Simulation summary

YNb2Ru3 (P4/mmm, No. 123); HSE06; density of states within about 0.2 eV of the Fermi energy: 0.582 states/eV per atom
NbMo4 (Fmmm, No. 69), (0 1 0) face, t_film = 4.5 Å; r²SCAN+SOC; density of states within about 0.2 eV of the Fermi energy: 0.862 states/eV per atom
CaYRh2 (P4/mmm, No. 123), (1 1 0) face, t_film = 7.1 Å; HSE06; density of states within about 0.2 eV of the Fermi energy: 0.488 states/eV per atom
Fe2Pd8Au, thin film exposing the (001) face, thickness t ≈ 12 Å (ordered-cell indices); HSE06 (remark: doubtful: the cells may be in different spin or electronic states, so their differences needn't come from the stated change); density of states within about 0.2 eV of the Fermi energy: 0.344 states/eV per atom; spin polarization near the Fermi level: -43.17 %; largest single-site spin moment (m_max): 3.835 μB